MACE-MPA-0 (machine-learned potential) gives monoclinic Ta4Cr2N3 (space group C2/m) (remark: without LO-TO splitting) a highest optical phonon frequency at Γ of 489 1/cm.